Calculated properties

mBEEF run on As1 C1 Ta2 [R3m, #160] finished: density of states N(E) averaged over approximately E_F ± 0.2 eV = 0.418 states/eV per atom, mean Fermi speed = 6.079 10⁵ m/s
revTPSS run on Sb1 Ta2 Ti1 [Ama2, #40] (remark: doubtful: the average over energy may be far from the value at the Fermi level itself, and can even change the other way) finished: density of states N(E) averaged over approximately E_F ± 0.2 eV = 1.048 states/eV per atom